Computed values

Formula  Symmetry  System  Theory  Result
orthorhombic Pd6AuCu2Sn3  Pmmm  -0.75% isotropic strain within the (010) plane  PBEsol  D(E) averaged from about 0.4 eV below to about 0.4 eV above EF 0.441 states/eV per atom; strain energy per atom 0.802 meV per atom; average in-plane normal stress (+ tensile, − compressive) -1.112 GPa
tetragonal SnO  -  applied [001]–[110] shear of +1.2%  r2SCAN+D3(BJ)  avg. NN distance rNN 2.216 angstrom; shortest O–neighbor distance in the first coordination shell 2.216 angstrom; d_max from O to its first coordination shell 2.217 angstrom
Cu4Ag2Al9  C2/m  -0.75% uniaxial strain along [010]  N12  volume per atom 15 Å^3/atom
tetragonal Sr2Au2CoO2Se2  I4/mmm  -  PBEsol  computed band gap 0.0 eV